We ran HSE06 on RbIn3O5 in Pnma and found that its κ-weighted median phonon MFP (HSE06, BTE, 300 K) is 8.1 nm and its HSE06-BTE ratio of four-phonon to total scattering for heat-conducting modes at room temperature is 16.9 %.